DFT results

tetragonal BeSi$_3$U$_4$ (I4/mcm, no. 140) was studied in r2SCAN meta-GGA, where its calculated density equals 11.48 g/cc, its E$_{coh}$ per atom equals 5.21 eV/atom and its density of states at the Fermi energy equals 1.04 per eV per atom.
Cu2V2F15 (P-1) was studied in r²SCAN+U, where its calculated density equals 3.43 g/cc.
Within r2SCAN meta-GGA, tetragonal Co$_4$GdSi$_3$Zn (P4/mmm, no. 123) is found to have a calculated density of 7.76 g/cc, a decomposition energy (negative if stable) of 23 meV/atom, an E$_{coh}$ per atom of 4.77 eV/atom and a density of states at the Fermi energy of 0.29 per eV per atom.
Within r²SCAN+rVV10, BaSrHf2Te6 (P21/m) is found to have a calculated density of 6.90 g/cc and an E$_{coh}$ per atom of 4.65 eV/atom.
Within r2SCAN meta-GGA, triclinic BiCs$_5$O$_5$ (P1, no. 1) is found to have a calculated density of 5.56 g/cc, a decomposition energy (negative if stable) of 11 meV/atom and an E$_{coh}$ per atom of 3.16 eV/atom.
Within r²SCAN+rVV10, monoclinic AgAu$_2$Bi$_2$K$_3$ (C2/m, no. 12) is found to have a calculated density of 5.68 g/cc, a decomposition energy (negative if stable) of 69 meV/atom and an E$_{coh}$ per atom of 2.65 eV/atom.
orthorhombic MnNiO$_4$V (Imma, no. 74) was studied in r²SCAN+U, where its calculated density equals 5.01 g/cc.
EuRuSi (P4/nmm) was studied in r2SCAN meta-GGA, where its calculated density equals 7.48 g/cc, its decomposition energy (negative if stable) equals -48 meV/atom, its E$_{coh}$ per atom equals 5.11 eV/atom and its density of states at the Fermi energy equals 0.68 per eV per atom.
cubic NSnTi$_3$ (Pm$\bar{3}$m, no. 221) was studied in DFT (PBE), where its calculated density equals 6.15 g/cc, its decomposition energy (negative if stable) equals 60 meV/atom, its E$_{coh}$ per atom equals 5.73 eV/atom and its density of states at the Fermi energy equals 1.38 per eV per atom.
RbVMoBr6 (P3m1) was studied in r²SCAN+U+rVV10, where its calculated density equals 3.94 g/cc and its decomposition energy (negative if stable) equals 36 meV/atom.
Within DFT (PBE), InSbO4 (P21/c) is found to have a calculated density of 6.53 g/cc and an E$_{coh}$ per atom of 4.37 eV/atom. Experimentally, InSbO4 (monoclinic) has a density of 6.89 g/cm³.
orthorhombic Al$_2$CoZr$_4$ (Cmmm, no. 65) was studied in r2SCAN meta-GGA, where its calculated density equals 6.01 g/cc, its decomposition energy (negative if stable) equals 99 meV/atom, its E$_{coh}$ per atom equals 5.29 eV/atom and its density of states at the Fermi energy equals 0.83 per eV per atom.
Within r2SCAN meta-GGA, tetragonal HfMnRh$_2$ (P4/mmm, no. 123) is found to have a calculated density of 11.57 g/cc, a decomposition energy (negative if stable) of 33 meV/atom, an E$_{coh}$ per atom of 5.91 eV/atom and a density of states at the Fermi energy of 0.20 per eV per atom.
BNb$_2$S MAX phase was studied in DFT (PBE), where its calculated density equals 6.67 g/cc, its decomposition energy (negative if stable) equals 0 meV/atom, its E$_{coh}$ per atom equals 6.73 eV/atom and its density of states at the Fermi energy equals 0.36 per eV per atom.
Within r²SCAN+rVV10, monoclinic BaGe$_2$S$_5$ (C2, no. 5) is found to have a calculated density of 3.71 g/cc and an E$_{coh}$ per atom of 4.19 eV/atom. As measured, BaGe2S5 (cubic, Fd-3m) has a density of 3.48 g/cm³.
Within r²SCAN+U, tetragonal Cl$_4$I$_2$Mn (I$\bar{4}$, no. 82) is found to have a calculated density of 1.87 g/cc and a decomposition energy (negative if stable) of 105 meV/atom.
tetragonal As$_5$Fe$_4$Ni$_5$ (I$\bar{4}$, no. 82) was studied in r2SCAN meta-GGA, where its calculated density equals 7.04 g/cc, its decomposition energy (negative if stable) equals 59 meV/atom, its E$_{coh}$ per atom equals 4.18 eV/atom and its density of states at the Fermi energy equals 0.28 per eV per atom.
Within DFT (PBE), monoclinic Cu$_2$O$_4$Y (C2/c, no. 15) is found to have a calculated density of 5.94 g/cc, a decomposition energy (negative if stable) of -32 meV/atom, an E$_{coh}$ per atom of 5.05 eV/atom and a density of states at the Fermi energy of 0.12 per eV per atom.
cubic CCaCd (F$\bar{4}$3m, no. 216) was studied in r2SCAN meta-GGA, where its calculated density equals 4.73 g/cc, its E$_{coh}$ per atom equals 2.45 eV/atom and its density of states at the Fermi energy equals 0.006 per eV per atom.
Within r2SCAN meta-GGA, tetragonal ClCs$_2$F (P4/mmm, no. 123) is found to have a calculated density of 3.68 g/cc, a decomposition energy (negative if stable) of 72 meV/atom and an E$_{coh}$ per atom of 3.37 eV/atom.
monoclinic MnO$_3$Se (C2/m, no. 12) was studied in r²SCAN+U, where its calculated density equals 3.97 g/cc.
monoclinic FeI$_6$K$_2$Li (P2$_1$/c, no. 14) was studied in r²SCAN+rVV10, where its calculated density equals 4.29 g/cc, its decomposition energy (negative if stable) equals 49 meV/atom and its E$_{coh}$ per atom equals 2.75 eV/atom.
Within HSE06 hybrid DFT, orthorhombic BCY (Cmcm, no. 63) is found to have a calculated density of 4.80 g/cc and a decomposition energy (negative if stable) of 73 meV/atom.
Within r²SCAN+rVV10, monoclinic BrI$_2$Sm (C2/m, no. 12) is found to have a calculated density of 4.72 g/cc and a decomposition energy (negative if stable) of 34 meV/atom.
tetragonal Br$_3$KMn (I4/mcm, no. 140) was studied in r²SCAN+U+rVV10, where its calculated density equals 3.82 g/cc and its decomposition energy (negative if stable) equals 34 meV/atom. When Br3KMn (NH4CdCl3 type, Pnma) is measured, the density is 3.87 g/cm³ (powder, X-ray).
orthorhombic NiPV (Pnma, no. 62) was studied in r2SCAN meta-GGA, where its calculated density equals 6.79 g/cc and its density of states at the Fermi energy equals 0.34 per eV per atom.
orthorhombic ClHfS (Pmmn, no. 59) was studied in r²SCAN+rVV10, where its calculated density equals 6.29 g/cc, its E$_{coh}$ per atom equals 5.60 eV/atom and its density of states at the Fermi energy equals 0.332 per eV per atom.
Within r²SCAN+U, tetragonal FeO$_4$Si (I$\bar{4}$, no. 82) is found to have a calculated density of 2.84 g/cc.
triclinic Co$_3$K$_5$O$_8$ (P1, no. 1) was studied in r²SCAN+U, where its calculated density equals 3.20 g/cc.
LiBF4 (I41/amd) was studied in r2SCAN meta-GGA, where its calculated density equals 2.73 g/cc, its decomposition energy (negative if stable) equals 31 meV/atom and its E$_{coh}$ per atom equals 5.02 eV/atom. Experiment gives LiBF4 (orthorhombic) a density of 1.967 g/cm³.
Within r2SCAN meta-GGA, monoclinic H$_6$KMnNb (C2/c, no. 15) is found to have a calculated density of 2.95 g/cc and an E$_{coh}$ per atom of 2.84 eV/atom.
Within r2SCAN meta-GGA, Ti3O4 (Cmcm) is found to have a calculated density of 5.02 g/cc, a decomposition energy (negative if stable) of 75 meV/atom, an E$_{coh}$ per atom of 6.62 eV/atom and a density of states at the Fermi energy of 0.26 per eV per atom.